Computed values

ordered Rb$_{0.75}$K$_{0.25}$I$_2$ [Cm]
functional: r2SCAN meta-GGA
remark: doubtful
hole conductivity effective mass (directional harmonic mean): 0.397 mₑ

HgPbSn$_2$Te$_4$ [P2/m]
functional: GGA-PBEsol
remark: doubtful
density of states within about 0.2 eV of the Fermi energy: 0.323 states/eV per atom

CaZnSi3 [I4mm]
functional: GGA-PBEsol
resistivity ρ at 300 K: 18.1 micro-ohm cm

Mn$_3$Pd$_2$ [P4/mmm]
functional: PET-OMat-S (machine-learned potential)
remark: not the ground state
Hill shear modulus: 48.99 GPa
Young's modulus E in the Hill approximation: 130.0 GPa
elastic stiffness constant C$_{11}$: 173.7 GPa
elastic stiffness constant C$_{12}$: 79.83 GPa
elastic stiffness constant C$_{13}$: 114.3 GPa
elastic stiffness constant C$_{33}$: 165.4 GPa

GePdTi [P$\bar{6}$2m], (0001)-plane biaxial strain: +3.6%
functional: GGA-PBEsol
min. optical phonon freq. at Γ (imag. as negative): 71.86 cm^-1

BaCoO$_8$Si$_2$Sr$_2$ [P$\bar{3}$m1]
functional: HSE06 hybrid DFT
E$_f$: -2.89 eV per atom

NiPt$_3$Sb$_4$Sc$_4$ [P$\bar{4}$3m]
functional: DFT-LDA
E$_f$: -1.15 eV per atom

ordered Zn$_{0.5}$Hg$_{0.5}$Se$_{0.5}$Te$_{0.5}$ [P3m1], (001)-plane biaxial strain: +3%
functional: GGA-PBEsol
mean atomic volume: 29.4 A^3/atom